Computed values

Task: estimate the r2SCAN ΔSCF on r2SCAN+rVV10 geometries result for a surface Zr atom (bonded to 6 O, and to P of the adsorbate; 1.6 Å below the adsorbate-free surface's top heavy atom) beside intact adsorbed PH3 on hydroxylated monoclinic ZrO<sub>2</sub>(-111) surface (4.5 bridging OH/nm²) (at a coverage of 0.75/nm²) (remark: its lab check passed, but had no case like this; less sure for a transition metal in a compound).
Answer: Zr 3d5/2 binding energy shift relative to the substrate peak -0.27 eV, Zr 3d5/2 initial-state shift vs. the substrate line -0.35 eV and final-state (screening) contribution to the Zr 3d5/2 binding energy shift from the substrate line 0.08 eV